Calculated properties

Task: estimate the PBEsol + Landauer transport result for interstitial F at the Σ11 (113)[1-10] symmetric tilt grain boundary in fluorite CoSi2 (2.13 solute atoms/nm²) (remark: the same calculation in r2SCAN missed its lab check on pure metals' clean boundaries; may not be converged).
Answer: segregation-induced change in GB specific resistance -0.22 fΩ m², RA 1.65 fΩ m², average reflection probability R 57.2 % and Landauer conductance per unit area 0.3461 ×10¹⁵ S/m²

Task: estimate the harmonic transition-state theory on optB88-vdW//rev-vdW-DF2 result for OSiO(ads) → SiO(ads) + O(ads) on Si-terminated C54-phase TiSi2(111) (remark: the same calculation in rev-vdW-DF2 missed its lab check on barriers; the surface itself rearranges; a lower minimum than the products' lies just after the saddle).
Answer: log10 of the reverse rate coefficient in s⁻¹ per surface site at 300 °C, for unit coverages of the reacting species 10.2

Q: What does r2SCAN meta-GGA give for WC (P-6m2) (WC-type crystal, [10-10] tensile test, cell otherwise free to relax)?
A: The volumetric strain at a tensile strain of 15% is 10.0 %, the volumetric strain at a tensile strain of 17.5% is 12.0 %, the volumetric strain at a tensile strain of 20% is 14.0 %, the volumetric strain at a tensile strain of 22.5% is 16.1 %, the volumetric strain at a tensile strain of 25% is 18.3 % and the volumetric strain at a tensile strain of 27.5% is 20.7 %.

Q: What does transition-state theory on r2SCAN+rVV10 give for bis(2,4-dimethylpentadienyl)ruthenium adsorbed on amorphous WO3, OH coverage 4.1 nm⁻² (native WOx model) (1.46 nm² supercell, gas pressure 10 Pa) (remark: not checked against measurements; one patch of a glass that a learned potential made)?
A: The log10 of the equilibrium fractional coverage by the intact molecule at 250 °C, ignoring reactions is -3.5.

Task: estimate the r2SCAN-D4//ωB97X-D3(BJ) result for the gas-phase dissociative electron attachment e⁻ + HfEtCl3 → HfEtCl2 + Cl⁻ (remark: not checked against measurements).
Answer: thermochemical onset at 0 K 1.88 eV

Q: What does scalar-relativistic PBE0 give for an isolated pair of neutral N and Sr atoms (lowest electronic state found, relative to the separate atoms) (remark: not checked against measurements)?
A: The pair potential V(r) at r = 1.6 Å is 0.426 eV, the pair potential V(r) at r = 1.8 Å is -1.104 eV and the pair potential V(r) at r = 2 Å is -1.305 eV.

Task: estimate the r2SCAN+rVV10 result for a Si atom (bonded to 3 H and N) of intact adsorbed SiH3(NiPr2) on pristine Ru(0001) (at a coverage of 0.99/nm²) (remark: at best metastable, as a reacted form is lower).
Answer: minimum Si–H bond length 1.48 Å, longest Si-H bond distance 1.49 Å, d(Si–N) 1.74 Å and z − z(top heavy atom of the adsorbate-free surface) 4.6 Å

Q: What does r2SCAN+rVV10 give for one Na atom on substrate-free monolayer 1H-WS2 with a W-centred vacancy including three of its first-shell S atoms (cut from the top face) (at the saddle point for penetration through the sheet)?
A: The deformation energy, E_def, of the 2D sheet is 1.45 eV.

Q: What does HISS + one-dimensional multiphonon theory with HSE06 coupling give for the Sb–vacancy pair (V_{Ge}–Sb_{Ge}) in diamond-cubic Ge (M_tot = 1 μ_B at q = 0, M_tot = 2 μ_B at q = -1) (remark: the spin is unsure; the carrier changes its orbital on the way; from an extrapolated curve; other routes probably dominate; such values missed their lab check badly, and real capture can be far faster)?
A: The direct multiphonon-emission cross section for valence-band hole capture at 300 K, q = -1 is 1.8e-14 cm².

Task: estimate the transition-state theory with Eckart tunneling on CCSD(T)//ωB97X-D3(BJ) result for GaF3 + HCl → GaClF2 + HF (gas-phase protonolysis) (remark: the same calculation in ωB97M-V missed its lab check on rates; overstated, as the saddle lies below the reactants; its basis overbinds saddles with such heavy atoms, so the barrier is probably too low).
Answer: log10 of the bimolecular rate constant in cm³/(molecule·s) at 100 °C (high-pressure limit) -9.6, log10 of the bimolecular rate constant in cm³/(molecule·s) at 200 °C (high-pressure limit) -10.0, log10 of the bimolecular rate constant in cm³/(molecule·s) at 300 °C (high-pressure limit) -10.4 and log10 of the bimolecular rate constant in cm³/(molecule·s) at 400 °C (high-pressure limit) -10.7

Task: estimate the optB88-vdW//r2SCAN+rVV10 result for the reaction O-H* + Mo(C6H6)2 → O-Mo(C6H6)(C6H6·H)* on amorphous SiO2 with a methylated surface, used as a model of SiOCH, having 2.8 Si-CH3 and 1.4 OH per square nanometer (simulation cell cross-section 1.45 nm²) (remark: r2SCAN+rVV10 missed its lab check on barriers; a lower path may exist; one patch of a glass that a learned potential made; the slab may have a lower form).
Answer: surface reaction barrier starting from the adsorbed state 1.36 eV

Q: What does rev-vdW-DF2 give for CH3I on the mixed aluminum/rhodium-terminated RhAl (110) surface?
A: The ΔE_ZPE,ads is 0.02 eV, the adsorbate net charge from Bader charge analysis is 0.12 e, the adsorption-induced work function change at a coverage of one adsorbate per 1.01 nm² is -0.81 eV and the highest adsorbate normal-mode frequency (harmonic approximation) is 3099 cm^-1.

Task: estimate the ωB97M-V/C-PCM//B3LYP-D4 with no outer waters result for the solution-phase equilibrium C2H2N3⁻ + [Cd(H2O)7]²⁺ ⇌ [Cd(C2H2N3)(H2O)5]⁺ + 2 H2O (solvent: water) (ligand, in any protonation state: 1,2,4-triazole) (remark: the same calculation in ωB97M-V/SMD missed its lab check).
Answer: log₁₀ K_bind (25 °C) 12.0

Q: What does DFT (PBEsol) give for a pseudomorphically strained V thin film on an adsorbate-free MgO(100) substrate (remark: the same calculation in r2SCAN+rVV10 missed its lab check on wetting; the program warned about an electronic state)?
A: The mean adatom binding energy in the first ML, gas-phase atom reference (positive = bound) is 3.48 eV.

Q: What does r2SCAN+rVV10 give for the reaction Si-O + HF → Si-F + H-O of one molecule with one Si-O bond in borophosphosilicate glass with a 3:2:14 molar ratio of boron to phosphorus to silicon (model composition Si28B6P4O75) (local geometry of one site selected for a low transition state: Si–O 1.6 Å, Si–O–Si 138°, 4 O nearest neighbours at the attacked Si, 2 Si at the leaving O) (remark: not checked against measurements; the glass is a bond-switching model)?
A: The reactant complex energy with respect to the isolated molecule and the empty glass is -0.41 eV.

Task: estimate the r2SCAN meta-GGA result for amorphous MgSiO3 with one added Ru atom (net charge +4, mean of per-cell minimum-energy sites) (remark: a learned potential made the glass).
Answer: Bader partial charge of ruthenium 1.90 e and net spin moment 2 μB